Mo₄Rh₈CoNi₃ (No. 8) was studied in GGA-PBEsol, where its density of electronic states g(E) within roughly 0.4 eV on either side of the Fermi level equals 0.872 states/eV per atom, its near-E_F spin polarization equals -0.91 %, its largest local spin magnetic moment μ_spin equals 0.308 μ_B and its enthalpy of mixing ΔH_mix from the Amm2 end members MoRh₂Co and MoRh₂Ni equals 0.986 meV atom⁻¹.
Within HISS, substitutional palladium on the titanium site in anatase titanium(IV) oxide (x_Pd = 10%) is found to have a theoretical largest gap near E_F of 4.193 eV and a theoretical ε(lowest unoccupied) − ε(highest occupied) of 4.193 eV. Experimentally, undoped TiO2 (anatase, I41/amd) has a band gap of 3.2 eV (bulk).
Within HSE, a (101̄0)-oriented Mg₄Rh₂PtAu surface (No. 166) (6.4 Å thin film) is found to have a theoretical E_gap of 0.00 eV.
A neutral Ga interstitial in Ca3Ga2Ge2 (Immm) (35-atom cell) was studied in HSE, where its density of electronic states g(E) within roughly 0.4 eV on either side of the Fermi level equals 0.222 states/eV per atom.
a (110)-oriented MnNi₂Al₃ surface (No. 123) (4.0 Å thin film) was studied in HSE, where its WF equals 4.67 eV.
Within r²SCAN, Hg2Zn6Se5STe2 (P1) (far pair) is found to have a theoretical largest gap near E_F of 0.655 eV and a theoretical ε(lowest unoccupied) − ε(highest occupied) of 0.655 eV.
a (010)-oriented lithium zirconium oxide surface (No. 65) (9.5 Å thin film) was studied in GGA-PBEsol, where its EA equals 2.33 eV.
Within DFT-LDA, PdTl₂Br₂Cl₄ (No. 139) (remark: doubtful: it includes the strain energy of another functional's geometry) is found to have a formation energy per atom of -0.82 eV per atom.
a (112̄0)-oriented Ga₄BP₅ surface (No. 160) (5.6 Å thin film) was studied in DFT-LDA (remark: doubtful: it includes the strain energy of another functional's geometry), where its surface energy per unit area equals 0.91 J/m^2.
Within SevenNet-l3i5 (machine-learned potential), Ba₆ZrO₈ (No. 225) is found to have a G_VRH of 39.54 GPa, a Hill-averaged Young's modulus of 100.1 GPa, an elastic constant C11 of 124.7 GPa, an elastic constant C12 of 44.57 GPa, an elastic constant C44 of 39.21 GPa and a Poisson's ratio (Hill) of 0.266.
Within HSE, Mg4Au3Ga (P4/mmm) (remark: doubtful: it includes the strain energy of another functional's geometry) is found to have a formation energy per atom of -0.47 eV per atom.
Within r2SCAN+rVV10+SOC, substitutional hafnium on the yttrium site (14-fold site) in Y₃ZrRh₄ (No. 123) (1 of 12 replaced) is found to have a density of electronic states g(E) within roughly 0.4 eV on either side of the Fermi level of 0.586 states/eV per atom.